Simulation summary

Formula; System; Theory; Remark; Result
amorphous oxide of Ga and Zn in the atomic ratio 5:1; "O atom (bonded to 2 Ga and 2 Zn; 3.36 Å from the defect) at interstitial H (charge -1; as a hydroxyl; nearest metals Ga at 2.3 Å, Zn at 2.8 Å, Ga at 3.0 Å, Ga at 3.1 Å and Ga at 3.1 Å)"; r2SCAN; "not checked against measurements; a learned potential made the glass; metals trap two of the electrons, and in HSE06 such forms are almost never as stable as charge +1; without the cell's charged background, about 0.2 eV higher per unit of positive charge; with the core hole its sign may differ"; "ΔE_B(O 1s, initial state) with respect to the pristine-film O average -0.11 eV; defect-induced initial-state shift in the O 1s binding energy of the same atom -0.20 eV"
amorphous oxide of In and Ga in the atomic ratio 1:5; "Ga atom (neighbours O at 1.84, 1.86, 1.87 and 1.88 Å; nearest metal Ga at 3.09 Å; 3.85 Å from the defect) at an O vacancy (charge +1; the missing O was bonded to 3 Ga; nearest metals Ga at 1.7 Å, Ga at 2.7 Å, Ga at 2.7 Å, Ga at 3.2 Å and Ga at 3.3 Å)"; r2SCAN; "not checked against measurements; a learned potential made the glass; this method's Ga and In couplings were 30 to 70% too small in two measured radicals; the isotropic part lacks core polarization; this form is never the stable one in HSE06"; "⁶⁹Ga isotropic hyperfine coupling constant 41.7 MHz; principal ⁶⁹Ga hyperfine coupling constant of smallest magnitude 40.4 MHz; intermediate-magnitude principal value of the ⁶⁹Ga hyperfine tensor 41.3 MHz; principal ⁶⁹Ga hyperfine coupling constant of largest magnitude 43.3 MHz"
electron-impact dissociative attachment of SbI2 gas forming SbI and I⁻; -; CCSD(T)//ωB97X-D3(BJ); not checked against measurements; thermochemical threshold at 0 K -1.02 eV
Si(100)-(2×1), with one H on each dimer atom versus amorphous Si3N4 with 4.3 NH2 and 4.3 NH per nm²; initial uptake of Si2Cl6 with no inhibitor, P_prec = 10 Pa; transition-state theory on HSE06-D3(BJ)//r²SCAN+rVV10 (no better than guessing on published processes); "r2SCAN+rVV10 missed its lab check on sticking probabilities; first steps on ideal surfaces, not a film's selectivity; one patch of a glass that a learned potential made; the limits are for a further step that takes 1 s or no time; the slab has a lower form; this approach missed its lab check on selectivity"; "decadic logarithm of the rate of uptake on H-terminated Si normalised to that on Si3N4 (lower bound, 250 °C) -16.3; decadic logarithm of the rate of uptake on H-terminated Si normalised to that on Si3N4 (lower bound, 400 °C) -12.8; decadic logarithm of the rate of uptake on H-terminated Si normalised to that on Si3N4 (lower bound, 550 °C) -10.1; log10 uptake rate ratio (H-terminated Si/Si3N4, 250 °C, upper bound) -13.2; log10 uptake rate ratio (H-terminated Si/Si3N4, 400 °C, upper bound) -10.4; log10 uptake rate ratio (H-terminated Si/Si3N4, 550 °C, upper bound) -8.1"
amorphous TiO2 with 4.1 OH per 100 Å² of surface; "reaction O-[C5H13O2Si]* + Hf(NMe2)4 → O-Hf(NMe2)3* + [C5H13O2Si]NMe2 (Hf(NMe2)4 = tetrakis(dimethylamido)hafnium) at a full inhibitor layer of trimethoxy(propyl)silane (bound by Si(nPr)(OMe)3 + H* → SiC5H13O2* + CH4O; 2.0 per nm²), cell footprint 1.46 nm²"; r²SCAN+rVV10; "not checked against measurements; one patch of a glass that a learned potential made"; reaction energy from the separated reactants to the adsorbed products -1.04 eV
O vacancy near the interface of Hf0.5Zr0.5O2/SiO2 on the Si(001) substrate; 2.3 Å into the amorphous SiO2 from interface 3, the second interface of SiO2 with Hf0.5Zr0.5O2, at a site bonded to 2 Si; r2SCAN; "one site in one model; includes a wider rearrangement of the stack; not converged with the cell's size; the same calculation in HSE06 missed its lab check"; Hubbard U of the defect level, U_eff, with q = +1 as the middle charge state -1.69 eV
amorphous In-Ga-Zn-O (In:Ga:Zn = 3:1:2); "O atom (bonded to 4 In; 3.04 Å from the defect) at an O vacancy (charge 0; the missing O was bonded to 3 In and 1 Zn; nearest metals Zn at 1.6 Å, In at 1.9 Å, In at 2.5 Å, In at 2.9 Å and In at 3.1 Å)"; r2SCAN; "such values missed their lab check; a learned potential made the glass; it may ionize in a larger cell"; "electric quadrupole coupling constant C_Q of the O-17 nucleus -3.32 MHz; electric-field-gradient (EFG) asymmetry η 0.07"
gas-phase reaction GeMe2(NMe2)2 → GeMe(NMe2)2 + Me; -; a collision-limit estimate on ωB97M-V//PBE0-D3(BJ); not checked against measurements; "log10 of the upper limit to the high-pressure-limit rate constant (s⁻¹) at 200 °C -16.9; log10 of the upper limit to the high-pressure-limit rate constant (s⁻¹) at 300 °C -10.7; log10 of the upper limit to the high-pressure-limit rate constant (s⁻¹) at 400 °C -6.3"